Computed values

r2SCAN+rVV10 predicts that monoclinic Hf0.5Zr0.5O2, space group P21/c, doped with yttrium (6.25% of cation sites) and containing 1.56% compensating oxygen vacancies (clamped to the polar phase's (001) plane at -1% biaxial strain, in its own lowest orientation, one quasi-random Hf15Zr15Y2O63 cell) (remark: not checked against measurements) has a total energy difference with respect to the Pca2_1 ferroelectric film of -15.2 meV per formula unit.
r2SCAN gives a Zn atom (bonded to 4 O at 1.96 to 2.06 Å) in a-In–Ga–Zn–O with cation ratio In:Ga:Zn = 1:1:2 (defect-free, quenched sample 3) (remark: such values missed their lab check; a learned potential made the glass) a C_Q (e²qQ/h) of ⁶⁷Zn of 11.9 MHz and a η (EFG) of 0.83.
rev-vdW-DF2 predicts that the band of the symmetric N-H stretch of weakly hydrogen-bonded NH2 bonded to Si (one mode per cell) at the reacting site before the step N-H* + SiH2I2 → N-SiH2I* + HI on β-Si3N4(0001) with 6.0 NH2 and 6.0 NH per nm² (1.5 nm² cell) (remark: not checked against measurements) has an IR intensity per cell with the field normal to the surface of 0.1 km/mol.
HSE06 ΔSCF on r2SCAN+rVV10 geometries predicts that a C atom (in C8H11O2Si; bonded to 3 H and O; one of 2 alike) of the adsorbed product of the step O-H* + SiPh(OMe)3 → O-SiPh(OMe)2* + MeOH on (101) surface of α-cristobalite SiO2 with a single-silanol density of 4.9 nm⁻² (coverage 0.61 per nm²) (remark: its lab check passed, but had no case like this; the product may have lower forms) has a C 1s binding energy (referenced to the vacuum level of the adsorbate-free surface, calibrated to one measured line) of 292.22 eV.